DFT results

formula & case & theory & remark & solution energy with respect to elemental bulk W [eV] & insertion energy relative to an isolated W atom [eV] \\
\hline
W_i in a-SiN:H ([H] = 20 at.%) & charge state +3, E$_F$ at midgap, averaged over the lowest-energy site of each cell & r²SCAN & not checked against measurements; the glass is a bond-switching model; the glass settled further in some cells & 6.76 & -1.17 \\